compound	symmetry	theory	result
Ca2Ge	Pnma	r2SCAN+rVV10	maximum acousto-optic figure of merit M_2 for longitudinal waves 58.29 10⁻¹⁵ s³/kg; Brillouin figure (n⁷p²/ρv)_max 2765 10⁻⁹ m² s/kg; mean refractive index change per unit pressure -12.43 10⁻³ per GPa; stress-optical constant C_max 16.5 per TPa
K2NiF4-type Ba₂O₄Sn	-	r2SCAN+rVV10	maximum acousto-optic figure of merit M_2 for longitudinal waves 0.78 10⁻¹⁵ s³/kg; Brillouin figure (n⁷p²/ρv)_max 8.6 10⁻⁹ m² s/kg; mean refractive index change per unit pressure 0.11 10⁻³ per GPa; stress-optical constant C_max 3.20 per TPa
CaMg2P2	P-3m1	r2SCAN+rVV10	maximum acousto-optic figure of merit M_2 for longitudinal waves 1.29 10⁻¹⁵ s³/kg; Brillouin figure (n⁷p²/ρv)_max 158 10⁻⁹ m² s/kg; mean refractive index change per unit pressure 2.42 10⁻³ per GPa; stress-optical constant C_max 8.76 per TPa
wurtsalt N₂ZnZr	-	r2SCAN+rVV10	maximum acousto-optic figure of merit M_2 for longitudinal waves 2.65 10⁻¹⁵ s³/kg; Brillouin figure (n⁷p²/ρv)_max 116 10⁻⁹ m² s/kg; mean refractive index change per unit pressure -1.50 10⁻³ per GPa; stress-optical constant C_max 9.51 per TPa
cubic Hf₃O₈Si	P4̄3m	r2SCAN+rVV10	maximum acousto-optic figure of merit M_2 for longitudinal waves 0.22 10⁻¹⁵ s³/kg; Brillouin figure (n⁷p²/ρv)_max 4.0 10⁻⁹ m² s/kg; mean refractive index change per unit pressure -0.31 10⁻³ per GPa; stress-optical constant C_max 1.93 per TPa
BaSi2-type Ge₂Sr	-	r2SCAN	maximum acousto-optic figure of merit M_2 for longitudinal waves 383.34 10⁻¹⁵ s³/kg; Brillouin figure (n⁷p²/ρv)_max 15459 10⁻⁹ m² s/kg; mean refractive index change per unit pressure 79.40 10⁻³ per GPa; stress-optical constant C_max 55.1 per TPa
orthorhombic CdMg₂Se₅Zn₂	Imm2	r2SCAN+rVV10	maximum acousto-optic figure of merit M_2 for longitudinal waves 3.24 10⁻¹⁵ s³/kg; Brillouin figure (n⁷p²/ρv)_max 19.8 10⁻⁹ m² s/kg; mean refractive index change per unit pressure -1.38 10⁻³ per GPa; stress-optical constant C_max 22.1 per TPa
chalcopyrite CuGaTe₂	I4̄2d	r2SCAN+rVV10	maximum acousto-optic figure of merit M_2 for longitudinal waves 117.49 10⁻¹⁵ s³/kg; Brillouin figure (n⁷p²/ρv)_max 1474 10⁻⁹ m² s/kg; mean refractive index change per unit pressure -26.71 10⁻³ per GPa; stress-optical constant C_max 36.95 per TPa
β-Ge₃N₄	P6₃/m	r2SCAN+rVV10	maximum acousto-optic figure of merit M_2 for longitudinal waves 3.76 10⁻¹⁵ s³/kg; Brillouin figure (n⁷p²/ρv)_max 62.0 10⁻⁹ m² s/kg; mean refractive index change per unit pressure -4.10 10⁻³ per GPa; stress-optical constant C_max 7.43 per TPa
Dy2CF2	P-3m1	r2SCAN+rVV10	maximum acousto-optic figure of merit M_2 for longitudinal waves 12.83 10⁻¹⁵ s³/kg; Brillouin figure (n⁷p²/ρv)_max 283 10⁻⁹ m² s/kg; mean refractive index change per unit pressure 2.94 10⁻³ per GPa; stress-optical constant C_max 16.62 per TPa
monoclinic CdCu₂S₃SeSi	Cm	r2SCAN+rVV10	maximum acousto-optic figure of merit M_2 for longitudinal waves 12.96 10⁻¹⁵ s³/kg; Brillouin figure (n⁷p²/ρv)_max 399.6 10⁻⁹ m² s/kg; mean refractive index change per unit pressure -0.24 10⁻³ per GPa; stress-optical constant C_max 36.6 per TPa
ThGeO4	I41/amd	r2SCAN+rVV10	maximum acousto-optic figure of merit M_2 for longitudinal waves 0.83 10⁻¹⁵ s³/kg; Brillouin figure (n⁷p²/ρv)_max 44.7 10⁻⁹ m² s/kg; mean refractive index change per unit pressure 0.06 10⁻³ per GPa; stress-optical constant C_max 18.12 per TPa
scheelite-type GeO₄Zr	-	r2SCAN+rVV10	maximum acousto-optic figure of merit M_2 for longitudinal waves 1.26 10⁻¹⁵ s³/kg; Brillouin figure (n⁷p²/ρv)_max 56.9 10⁻⁹ m² s/kg; mean refractive index change per unit pressure -1.15 10⁻³ per GPa; stress-optical constant C_max 5.19 per TPa
triclinic Ba₃Ca₂O₁₂SrW₂	P1	r2SCAN+rVV10	maximum acousto-optic figure of merit M_2 for longitudinal waves 1.56 10⁻¹⁵ s³/kg; Brillouin figure (n⁷p²/ρv)_max 102 10⁻⁹ m² s/kg; mean refractive index change per unit pressure 2.34 10⁻³ per GPa
zinc-blende SZn	-	r2SCAN+rVV10	maximum acousto-optic figure of merit M_2 for longitudinal waves 2.00 10⁻¹⁵ s³/kg; Brillouin figure (n⁷p²/ρv)_max 75.7 10⁻⁹ m² s/kg; mean refractive index change per unit pressure 0.53 10⁻³ per GPa; stress-optical constant C_max 18.83 per TPa
Lu4Zr3O12	P-1	r2SCAN+rVV10	maximum acousto-optic figure of merit M_2 for longitudinal waves 0.71 10⁻¹⁵ s³/kg; Brillouin figure (n⁷p²/ρv)_max 89.0 10⁻⁹ m² s/kg; mean refractive index change per unit pressure 1.32 10⁻³ per GPa; stress-optical constant C_max 6.38 per TPa